Simulation summary

* amorphous Si1O1.45N0.36 on 4H-SiC: r²SCAN with hybrid band edges (remark: a learned potential made the glass) valence band offset (barrier for holes) 1.76 eV
* a-Al2O3 covered by crystalline AlRu: r²SCAN with HSE06 band edges (remark: a learned potential made the glass; doubtful) p-type Schottky barrier 4.158 eV
* a-SiO2 covered by Hf3Ca: r²SCAN with HSE06 band edges (remark: a learned potential made the glass; doubtful) p-type Schottky barrier 6.208 eV
* a-HfO2 covered by largely disordered Sr, with 7 O/nm² at the interface: r²SCAN with HSE06 band edges (remark: a learned potential made the glass; doubtful) p-type Schottky barrier 4.583 eV
* a-Lu2Ti2O7 gate dielectric on GaN: r²SCAN with hybrid band edges (remark: a learned potential made the glass) valence band offset (barrier for holes) 0.97 eV
* Re3Zr on amorphous ZrO2: r²SCAN with HSE06 band edges (remark: a learned potential made the glass; doubtful) p-type Schottky barrier 3.998 eV
* a-Al2O3 covered by crystalline Hf3YC4, with 7 O/nm² at the interface: r²SCAN with HSE06 band edges (remark: a learned potential made the glass; doubtful) p-type Schottky barrier 4.302 eV
* a-HfO2 covered by Sr3Nb: r²SCAN with HSE06 band edges (remark: a learned potential made the glass; doubtful) p-type Schottky barrier 4.616 eV
* RhW on amorphous Al2O3: r²SCAN with HSE06 band edges (remark: a learned potential made the glass; doubtful) p-type Schottky barrier 3.909 eV
* a-Zr0.9P0.1O2.05 gate dielectric on 4H-SiC: r²SCAN with hybrid band edges (remark: a learned potential made the glass) valence band offset (barrier for holes) 2.207 eV
* a-HfO2 covered by Ag3Co: r²SCAN with HSE06 band edges (remark: a learned potential made the glass; doubtful) p-type Schottky barrier 3.776 eV
* a-ZrO2 covered by Pb3Sn: r²SCAN with HSE06 band edges (remark: a learned potential made the glass; doubtful) p-type Schottky barrier 3.668 eV
* Sr3W on amorphous HfO2: r²SCAN with HSE06 band edges (remark: a learned potential made the glass; doubtful) p-type Schottky barrier 4.584 eV
* crystalline TiVN2 on amorphous HfSiO4 with 4.5 O/nm² between them: r²SCAN with HSE06 band edges (remark: a learned potential made the glass; doubtful) p-type Schottky barrier 2.835 eV
* a-HfO2 covered by HfNi: r²SCAN with HSE06 band edges (remark: a learned potential made the glass; doubtful) p-type Schottky barrier 4.382 eV
* a-SiO2 covered by AuTa: r²SCAN with HSE06 band edges (remark: a learned potential made the glass; doubtful) p-type Schottky barrier 4.927 eV